adsorbed SiBr<sub>3</sub>I on Si-terminated Mo<sub>3</sub>Si(110) by detailed balance with unit sticking on rev-vdW-DF2 (remark: this method missed its lab check on binding energies) -> log10 of the desorption rate constant in s⁻¹ (200 °C) 8.1, log10 of the desorption rate constant in s⁻¹ (300 °C) 9.6, log10 of the desorption rate constant in s⁻¹ (400 °C) 10.6
Si(100)-(2×1):H with one H per dimer atom, reaction Si-H* + AcOH → Si-OAc* + H2 (AcOH = acetic acid), 1.18 nm² surface unit cell, gas-phase pressure of 10 Pa by transition-state theory on ωB97M-V//r²SCAN+rVV10 (remark: r2SCAN+rVV10 missed its lab check on sticking probabilities) -> log10 of the net rate per site in s⁻¹, ignoring competing reactions (150 °C) -11.1, log10 of the net rate per site in s⁻¹, ignoring competing reactions (250 °C) -8.9, log10 of the net rate per site in s⁻¹, ignoring competing reactions (350 °C) -7.4, log10 of the net rate per site in s⁻¹, ignoring competing reactions (450 °C) -6.3